DFT results

## isolated Ge⁰–Tc⁰ atom pair, lowest electronic state found, relative to the separated-atom limit
scalar-relativistic ωB97M-V results
remark: not checked against measurements
interaction energy (0.7 Å apart): 627.2 eV
interaction energy (0.8 Å apart): 377.9 eV
interaction energy (0.9 Å apart): 236.9 eV
interaction energy (1 Å apart): 150.7 eV
interaction energy (1.1 Å apart): 96.23 eV
interaction energy (1.2 Å apart): 61.48 eV

## isolated Zn⁰–Xe⁰ atom pair, lowest electronic state found, relative to the separated-atom limit
scalar-relativistic PBE0 results
remark: not checked against measurements
interaction energy (0.3 Å apart): 9705.1 eV
interaction energy (0.35 Å apart): 6538.7 eV
interaction energy (0.4 Å apart): 4605.8 eV
interaction energy (0.45 Å apart): 3247.5 eV
interaction energy (0.5 Å apart): 2327.3 eV
interaction energy (0.6 Å apart): 1291.7 eV